DFT results

Si-Si scission by H2O(l) (Si model cluster: Si(OH)3-SiH2OH), in neat water with 3 additional explicit waters, associative route / PBE0-D3(BJ)/SMD//B3LYP-D4 (remark: this method missed its lab check; in ωB97M-V/SMD it lies below a neighboring minimum, so is no barrier from that side) / Gibbs free energy of the first transition state (Si-O bond formation and 2 H transfers) relative to the separated reactants at 25 °C: 75.8 kJ mol⁻¹ / ΔG‡(TS2, H transfer) measured from the separated reactants at 25 °C: 78.6 kJ mol⁻¹
aqueous H2SO5 oxidation of the Si-C bond in a SiF3-CH3 cluster representing low-k SiCOH, stepwise oxidation by 1 molar preassociated etchant with 3 added explicit waters / ωB97M-V/SMD//B3LYP-D4 (remark: this method missed its lab check; in ωB97M-V/SMD it lies below a neighboring minimum, so is no barrier from that side) / G_rel of the Si–O bond-forming, H-transfer transition state TS1 (25 °C, zero at separated reactants): 71.2 kJ mol⁻¹
Si–Si bond scission by OH⁻ in water for the silicon model cluster Si(SiH3)2F–SiH3, 3 additional explicit water molecules, 1 M etchant, associative mechanism / ωB97M-V/C-PCM//B3LYP-D4 (remark: this method missed its lab check; in ωB97M-V/SMD it lies below a neighboring minimum, so is no barrier from that side) / G_rel of the Si–O bond-forming, H-transfer transition state TS1 (25 °C, zero at separated reactants): 14.5 kJ mol⁻¹
wet-chemical oxidation of the Ge-Ge bond in a GeH2F-GeH3 cluster representing germanium by aqueous PAA (peracetic acid), stepwise oxidative pathway, 1 M etchant, 3 added explicit waters / LC-ωPBE-D3(BJ)/SMD//B3LYP-D4 (remark: this method missed its lab check; in ωB97M-V/SMD it lies below a neighboring minimum, so is no barrier from that side) / Gibbs free energy of the first transition state (Ge-O bond formation and 2 H transfers) relative to the separated reactants at 25 °C: 54.5 kJ mol⁻¹
aqueous cleavage of the Si-O bond of SiF2-O in the ring SiF2O(SiH2O)4 (a cluster model of SiO2) by OH⁻, 3 additional explicit water molecules, 1 M etchant, associative mechanism / ωB97M-V/SMD//B3LYP-D4 (remark: this method missed its lab check; no saddle was found, so a constrained structure stands in for it) / G_rel of the Si–O bond-forming, H-transfer transition state TS1 (25 °C, zero at separated reactants): 36.0 kJ mol⁻¹
reaction of the OH⁻ anion with SiF3–GeH3 (model compound for SiGe) that cleaves the Si–Ge linkage in water, 3 additional explicit water molecules, 1 M etchant, associative mechanism / ωB97M-V/C-PCM//B3LYP-D4 (remark: this method missed its lab check; no saddle was found, so a constrained structure stands in for it) / ΔG_TS1 relative to the sum of the isolated reactants (Si–O bond making, T = 25 °C): 45.0 kJ mol⁻¹ / Gibbs energy change from the isolated reactants to the fourth transition state (silicon–oxygen bond formation) at 25 °C: -39.0 kJ mol⁻¹
Ge-Ge cleavage by F⁻(aq) in SiGe modeled as the Ge(GeH3)(SiH3)(OH)-GeH3 cluster, extra explicit H2O: 3, etchant: 1 mol/L, pathway: direct, no adduct / ωB97M-V/C-PCM//B3LYP-D4 (remark: this method missed its lab check; the vibrations don't confirm a saddle) / Gibbs energy at 25 °C of transition state 1 (Ge–F formation with Ge–Ge scission) with respect to the infinitely separated reactants: 111.7 kJ mol⁻¹
the aqueous cleavage of the Si-O bond of SiF3-OSiH3 (a cluster model of SiO2) by H3PO4, 3 further explicit waters, etchant at 1 mol/L, associative path / DLPNO-CCSD(T)/CBS//B3LYP-D4 plus ωB97M-V/SMD solvation (remark: this method missed its lab check; in ωB97M-V/SMD it lies below a neighboring minimum, so is no barrier from that side) / ΔG_TS1 relative to the sum of the isolated reactants (Si–O bond making, T = 25 °C): 36.3 kJ mol⁻¹ / ΔG(TS3, H transfer) vs. separated reactants at 25 °C: 32.6 kJ mol⁻¹
the aqueous cleavage of the Si-Si bond of SiF-Si across the dimer of a nine-atom cage cut from Si(100) and capped with H (a cluster model of silicon) by F⁻, 3 further explicit waters, etchant at 1 mol/L, associative path / ωB97M-V/SMD//B3LYP-D4 (remark: this method missed its lab check; in ωB97M-V/SMD it lies below a neighboring minimum, so is no barrier from that side) / ΔG_TS1 relative to the sum of the isolated reactants (Si–F bond making, T = 25 °C): 23.1 kJ mol⁻¹
the aqueous cleavage of the Si-O bond of SiF3-OGe(OH)3 (a cluster model of SiGe's oxide) by HF2⁻, 3 further explicit waters, etchant at 1 mol/L, associative path / PBE0-D3(BJ)/SMD//B3LYP-D4 (remark: this method missed its lab check; no saddle was found, so a constrained structure stands in for it) / ΔG_TS1 relative to the sum of the isolated reactants (Si–F bond making, T = 25 °C): 13.6 kJ mol⁻¹
the aqueous cleavage of the Ge-H bond of Ge(GeH3)2(OH)-H (a cluster model of germanium) by HF2⁻, 3 further explicit waters, etchant at 1 mol/L, associative path / LC-ωPBE-D3(BJ)/SMD//B3LYP-D4 (remark: this method missed its lab check; no saddle was found, so a constrained structure stands in for it) / ΔG_TS1 relative to the sum of the isolated reactants (Ge–F bond making, T = 25 °C): 59.1 kJ mol⁻¹
HF attack on an In(OH)2(H2O)-AsH2 cluster representing InAs with In–As bond rupture in aqueous medium, pathway with the entering group first bound to the metal, at 1 M etchant with 3 more explicit waters / ωB97M-V/C-PCM//B3LYP-D4 (remark: this method missed its lab check; no saddle was found, so a constrained structure stands in for it; includes the metal's uptake of water; the metal may hold too few waters) / ΔG_TS1 relative to the sum of the isolated reactants (In–F bond making, T = 25 °C): 11.1 kJ mol⁻¹
H2O2 oxidation of the Si–H bond of the Si model cluster Si(SiH3)(OH)2–H in water, stepwise oxidative pathway, 1 M etchant, 3 added explicit waters / PBE0-D3(BJ)/SMD//B3LYP-D4 (remark: this method missed its lab check; in ωB97M-V/SMD it lies below a neighboring minimum, so is no barrier from that side) / G_rel of the Si–O bond-forming, H-transfer transition state TS1 (25 °C, zero at separated reactants): 60.9 kJ mol⁻¹
cleavage by aqueous H3PO4 of the Si–N bond of Si(OH)2-NH in cyclic Si(OH)2NH(SiH2NH), a cluster model for silicon nitride, 3 additional explicit water molecules, 1 M etchant, associative mechanism / LC-ωPBE-D3(BJ)/SMD//B3LYP-D4 (remark: this method missed its lab check; no saddle was found, so a constrained structure stands in for it) / Gibbs free energy of the first transition state (Si-O bond formation and 3 H transfers) relative to the separated reactants at 25 °C: 8.8 kJ mol⁻¹
Si–C bond-breaking reaction of Si(CH2SiH3)2(OH)-CH2SiH3 (a cluster modeling SiC or SiCO) with F⁻ in water, 3 additional explicit water molecules, 1 M etchant, associative mechanism / ωB97M-V/SMD//B3LYP-D4 (remark: this method missed its lab check; in ωB97M-V/SMD it lies below a neighboring minimum, so is no barrier from that side) / ΔG_TS1 relative to the sum of the isolated reactants (Si–F bond making, T = 25 °C): 59.6 kJ mol⁻¹
reaction of the NH2O⁻ anion with SiF3–OSiH3 (model compound for SiO2) that cleaves the Si–O linkage in water, 3 additional explicit water molecules, 1 M etchant, associative mechanism / ωB97M-V/C-PCM//B3LYP-D4 (remark: this method missed its lab check; no saddle was found, so a constrained structure stands in for it; in ωB97M-V/SMD it lies below a neighboring minimum, so is no barrier from that side) / G_rel of the Si–N bond-forming, H-transfer transition state TS1 (25 °C, zero at separated reactants): 32.0 kJ mol⁻¹
aqueous cleavage of the Si-O bond of Si(CH3)-O at a corner of the cage Si4O6, whose other corners bear H (a cluster model of a low-k organosilicate) by H3PO4, 3 additional explicit water molecules, 1 M etchant, associative mechanism / LC-ωPBE-D3(BJ)/SMD//B3LYP-D4 (remark: this method missed its lab check; in ωB97M-V/SMD it lies below a neighboring minimum, so is no barrier from that side) / G_rel of the Si–O bond-forming, H-transfer transition state TS1 (25 °C, zero at separated reactants): 57.2 kJ mol⁻¹
the aqueous oxidation of the Ge-H bond of Ge(SiH3)2(OH)-H (a cluster model of SiGe) by HO2⁻, 3 further explicit waters, etchant at 1 mol/L, multistep oxidation / PBE0-D3(BJ)/SMD//B3LYP-D4 (remark: this method missed its lab check; no saddle was found, so a constrained structure stands in for it) / ΔG_TS1 relative to the sum of the isolated reactants (Ge–O bond making, T = 25 °C): 29.9 kJ mol⁻¹
the aqueous cleavage of the Si-Ge bond of SiH2(GeH3)-GeH3 (a cluster model of SiGe) by F⁻ with NH4⁺, 3 further explicit waters, etchant at 1 mol/L, its parts already together, direct path with no adduct / PBE0-D3(BJ)/SMD//B3LYP-D4 (remark: this method missed its lab check; no saddle was found, so a constrained structure stands in for it) / free energy ΔG at 25 °C of the first activated complex, in which Si-F forms as Si-Ge breaks, taking the separated reactants as zero: 106.5 kJ mol⁻¹ / Gibbs energy of the Si–O bond-forming transition state (TS2) at 25 °C measured from the reactants at infinite separation: 88.7 kJ mol⁻¹
breaking of the Si-Ge bond in a cluster model of SiGe, Si(GeH3)2F-GeH3, on reaction with F⁻ in the aqueous phase, 3 additional explicit water molecules, 1 M etchant, associative mechanism / r2SCAN-D4/SMD//B3LYP-D4 (remark: this method missed its lab check; no saddle was found, so a constrained structure stands in for it; in ωB97M-V/SMD it lies below a neighboring minimum, so is no barrier from that side) / ΔG_TS1 relative to the sum of the isolated reactants (Si–F bond making, T = 25 °C): 32.8 kJ mol⁻¹ / G(TS3, Si-O forming) − G(separated reactants) at 25 °C: 48.9 kJ mol⁻¹
H3PO4 attack on a Si(OSiH3)3-OSiH3 cluster representing SiO2 with Si–O bond rupture in aqueous medium, 3 additional explicit water molecules, 1 M etchant, associative mechanism / ωB97M-V/SMD//B3LYP-D4 (remark: this method missed its lab check; in ωB97M-V/SMD it lies below a neighboring minimum, so is no barrier from that side) / ΔG_TS1 relative to the sum of the isolated reactants (Si–O bond making, T = 25 °C): 62.7 kJ mol⁻¹ / ΔG(TS3, Si–O cleavage) vs. separated reactants at 25 °C: 76.1 kJ mol⁻¹
the aqueous cleavage of the Si-N bond of Si(NH2)3-NHSiF3 (a cluster model of silicon nitride) by acid hydrolysis with H3O⁺, 3 further explicit waters, etchant at 1 mol/L, associative path / r2SCAN-D4/SMD//B3LYP-D4 (remark: this method missed its lab check; the vibrations don't confirm a saddle) / ΔG_TS1 relative to the sum of the isolated reactants (Si–O bond making, T = 25 °C): 3.3 kJ mol⁻¹
acid hydrolysis of the Si–O bond in the SiO2 cluster model SiF3-OSiF3 by aqueous H3O⁺, 3 additional explicit water molecules, 1 M etchant, associative mechanism / ωB97M-V/C-PCM//B3LYP-D4 (remark: this method missed its lab check; the vibrations don't confirm a saddle; probably too high, as the hydronium must stay beside the bond) / G_rel of the Si–O bond-forming, H-transfer transition state TS1 (25 °C, zero at separated reactants): 69.0 kJ mol⁻¹
Si(SiH3)2(OH)–GeH3 + H2O (aqueous Si–Ge cleavage, SiGe cluster model), 3 additional explicit water molecules, pure water, direct pathway without an adduct / ωB97M-V/SMD//B3LYP-D4 (remark: this method missed its lab check; in ωB97M-V/SMD it lies below a neighboring minimum, so is no barrier from that side) / Gibbs free energy ΔG of transition state 1 (where Si–O forms, Si–Ge breaks and H is transferred) relative to the reactants at infinite separation at 25 °C: 74.3 kJ mol⁻¹ / ΔG‡(TS2, H transfer) measured from the separated reactants at 25 °C: 69.8 kJ mol⁻¹
wet-etch step in which aqueous F⁻ breaks the Si-Cl bond of Si(SiH3)3-Cl (a model cluster for silicon previously etched with a halogen), 1 further explicit water, etchant at 1 mol/L, associative path / ωB97M-V/SMD//B3LYP-D4 (remark: this method missed its lab check; no saddle was found, so a constrained structure stands in for it; with so few waters the separated reactants lie too high, so the etchant seems too reactive) / ΔG_TS1 relative to the sum of the isolated reactants (Si–F bond making, T = 25 °C): 26.3 kJ mol⁻¹ / G(TS2) − G(separated reactants) for the Si–Cl bond-breaking step at 25 °C: -25.9 kJ mol⁻¹
Si–F bond scission by OH⁻(aq) in the SiH(SiH3)2–F cluster representing a halogen-etched Si surface, 3 additional explicit water molecules, 1 M etchant, associative mechanism / ωB97M-V/C-PCM//B3LYP-D4 (remark: this method missed its lab check; in ωB97M-V/SMD it lies below a neighboring minimum, so is no barrier from that side) / Gibbs free energy of the first transition state (Si-O bond formation and 2 H transfers) relative to the separated reactants at 25 °C: 31.1 kJ mol⁻¹
reaction Si(SiH3)2F-SiH3 + HF (Si-Si cleavage, aqueous, Si cluster model), 3 additional explicit water molecules, 1 M etchant, associative mechanism / ωB97M-V/SMD//B3LYP-D4 (remark: this method missed its lab check; in ωB97M-V/SMD it lies below a neighboring minimum, so is no barrier from that side) / G_rel of the Si–F bond-forming, H-transfer transition state TS1 (25 °C, zero at separated reactants): 32.7 kJ mol⁻¹
the aqueous cleavage of the Si-O bond of SiF3-OSi(OH)F2 (a cluster model of SiO2) by water, 3 further explicit waters, in pure water, associative path / r2SCAN-D4/SMD//B3LYP-D4 (remark: this method missed its lab check; no saddle was found, so a constrained structure stands in for it; in ωB97M-V/SMD it lies below a neighboring minimum, so is no barrier from that side) / ΔG_TS1 relative to the sum of the isolated reactants (Si–O bond making, T = 25 °C): 4.4 kJ mol⁻¹
the aqueous cleavage of the Ge-H bond of GeH(SiH3)F-H (a cluster model of SiGe) by OH⁻, 3 further explicit waters, etchant at 1 mol/L, associative path / LC-ωPBE-D3(BJ)/SMD//B3LYP-D4 (remark: this method missed its lab check; no saddle was found, so a constrained structure stands in for it) / ΔG_TS1 relative to the sum of the isolated reactants (Ge–O bond making, T = 25 °C): 41.3 kJ mol⁻¹
OH⁻ attack on the germanium model cluster Ge(GeH3)3-H in water with cleavage of the Ge–H bond, extra explicit H2O: 3, etchant: 1 mol/L, pathway: direct, no adduct / ωB97M-V/C-PCM//B3LYP-D4 (remark: this method missed its lab check; no saddle was found, so a constrained structure stands in for it) / free energy ΔG at 25 °C of the first activated complex, in which Ge-O forms as Ge-H breaks, taking the separated reactants as zero: 136.8 kJ mol⁻¹
HF-assisted hydrolysis of the Si–F bond in Si(OH)F2-F in aqueous solution, 3 additional explicit water molecules, 1 M etchant, associative mechanism / DLPNO-CCSD(T)/CBS//B3LYP-D4 plus ωB97M-V/SMD solvation (remark: this method missed its lab check; in ωB97M-V/SMD it lies below a neighboring minimum, so is no barrier from that side) / ΔG_TS1 relative to the sum of the isolated reactants (Si–O bond making, T = 25 °C): 38.7 kJ mol⁻¹ / ΔG‡(TS2, H transfer) measured from the separated reactants at 25 °C: 20.5 kJ mol⁻¹
aqueous oxidation of the Si-H bond of Si(OSiH3)2(SiH3)-H (a cluster model of silicon's native oxide) by H2O2, stepwise oxidative pathway, 1 M etchant, 3 added explicit waters / ωB97M-V/SMD//B3LYP-D4 (remark: this method missed its lab check; in ωB97M-V/SMD it lies below a neighboring minimum, so is no barrier from that side) / G_rel of the Si–O bond-forming, H-transfer transition state TS1 (25 °C, zero at separated reactants): 63.2 kJ mol⁻¹